First-principles data

Task: estimate the r2SCAN+SOC result for trigonal In3Sb2 [No. 164].
Answer: calculated band gap Eg 0.00 eV

Task: estimate the B3PW91 result for monoclinic ordered Mg0.25Zn0.75MoO4 [No. 5] (remark: doubtful: it includes the strain energy of another functional's geometry).
Answer: mixing enthalpy with respect to P2/c ZnMoO4 and P2/c MgMoO4 -0.219 meV atom⁻¹